{"compound": "Ir2NbYSb2", "space_group": "Pmn2_1", "method": "DFT-r2SCAN", "B0 [GPa]": 142}
{"compound": "YCu4Zn8", "space_group": "I4/mmm", "method": "DFT-r2SCAN", "mean Bader atomic volume of yttrium [Å^3]": 15.3, "mean Bader atomic volume of copper [Å^3]": 13.5, "mean Bader atomic volume of zinc [Å^3]": 14.4}
{"compound": "Pt2NiCuO6", "space_group": "Cmmm", "method": "r2SCAN+U", "mean Bader charge on copper atoms [e]": 1.25, "mean Bader charge on nickel atoms [e]": 1.09, "mean Bader charge on platinum atoms [e]": 1.64, "mean Bader charge on oxygen atoms [e]": -0.94}
{"compound": "PtCa2H4", "space_group": "Pmmn", "method": "DFT-r2SCAN", "B0 [GPa]": 49}
{"compound": "Ga2Cu4Y2La", "space_group": "C2/m", "method": "DFT-r2SCAN", "Cu 3d electron count per atom (filled states)": 9.7, "band center ε_3d − EF of occupied Cu states [eV]": -3.35, "Ga 4s electron count per atom (filled states)": 1.2, "band center ε_4s − EF of occupied Ga states [eV]": -6.72, "Ga 4p electron count per atom (filled states)": 2.8, "band center ε_4p − EF of occupied Ga states [eV]": -2.38}
{"compound": "Y2RuGa4Ge2", "space_group": "I4/mmm", "method": "DFT-r2SCAN", "real part of the dielectric constant at a wavelength of 633 nm": 5.4, "ε2 at 633 nm": 18}
{"compound": "SnCuLaS3", "space_group": "P2_1/m", "method": "r2SCAN shifted to the HSE06 gap", "calculated E_onset − Eg [eV]": 0.45, "direct-transition absorption onset at α = 10 × 10⁴ cm⁻¹ [eV]": 2.56, "α at 589 nm (direct transitions only) [per μm]": 2.6, "ideal solar cell efficiency η (thickness L = 0.5 μm, direct absorption) [%]": 18.2}
{"compound": "RhZr2Ge2", "space_group": "P4/mbm", "method": "DFT-r2SCAN", "absorptive part of the interband relative permittivity at 0.5 eV": 19, "absorptive part of the interband relative permittivity at 0.75 eV": 27, "absorptive part of the interband relative permittivity at 1 eV": 28, "absorptive part of the interband relative permittivity at 1.25 eV": 23, "absorptive part of the interband relative permittivity at 1.5 eV": 25, "absorptive part of the interband relative permittivity at 2 eV": 19}
{"compound": "Ta2MoCr", "space_group": "P4/mmm", "method": "DFT-r2SCAN", "absorption cross section per unit volume of a small sphere in water from 400 to 700 nm [μm²/μm³]": 11, "absorption cross section per unit volume of a small sphere in water from 700 to 1350 nm [μm²/μm³]": 5.1}
{"compound": "Pd3Mo2", "space_group": "I4/mmm", "method": "DFT-r2SCAN", "CIE L*": 84, "CIE a*": 0.00, "b* value": 5, "CIELAB chroma": 5}
{"compound": "Zr2B3", "space_group": "Cmcm", "method": "DFT-r2SCAN", "absorptive part of the interband relative permittivity at 0.5 eV": 24, "absorptive part of the interband relative permittivity at 0.75 eV": 31, "absorptive part of the interband relative permittivity at 1 eV": 28, "absorptive part of the interband relative permittivity at 1.25 eV": 23, "absorptive part of the interband relative permittivity at 1.5 eV": 20, "absorptive part of the interband relative permittivity at 2 eV": 19}
{"compound": "InTi6Sb2", "space_group": "P-62m", "method": "DFT-r2SCAN", "B0 [GPa]": 117}